DFT results

Task: estimate the hybrid DFT (HSE06) result for an As dangling bond (backed by one Al, one Ga and one In) with O in place of the As near the interface of Al2O3 on As-terminated In0.5Ga0.5As(001) (top interface Al2O3/In0.5Ga0.5As(001) with As termination, no. 1, 1.1 Å on the In0.5Ga0.5As side) (remark: one site in one model; not checked against measurements).
Answer: passivation reaction energy (negative if exothermic) exchanging atoms with O2 molecules and grey As (Fermi level at mid-gap of In0.5Ga0.5As) -2.77 eV